Within rev-vdW-DF2, B6P (R-3m) is found to have an average volume per atom of 8.7 Å³/atom. CrF3 (R-3c) was studied in PBEsol, where its lattice parameter a equals 4.973 Å and its cell length c equals 13.157 Å. As measured, it has a = 4.98, c = 13.22 Å (trigonal).